{"compound": "SiAsH", "space_group": "P213", "method": "HSE06", "calculated direct band gap [eV]": 2.93}
{"compound": "As₂SeS₂", "space_group": "#31", "method": "HSE06", "calculated direct band gap [eV]": 1.77}
{"compound": "Rb₂Zn(CO₃)₂", "space_group": "#166", "method": "HSE06", "calculated direct band gap [eV]": 5.12}
{"compound": "Pb2BrF3", "space_group": "P-3m1", "method": "HSE06", "calculated direct band gap [eV]": 5.02}
{"compound": "Co₃ZrTa₂Te₄", "space_group": "#156", "method": "r²SCAN+rVV10", "calculated direct band gap [eV]": 0.70}
{"compound": "K₂FeIO₆", "space_group": "#164", "method": "r²SCAN", "calculated direct band gap [eV]": 1.41}
{"compound": "Cs₂AgAu", "space_group": "#225", "method": "HSE06", "calculated direct band gap [eV]": 0.79}
{"compound": "La2Hf4O11", "space_group": "C2", "method": "r²SCAN", "calculated direct band gap [eV]": 4.31}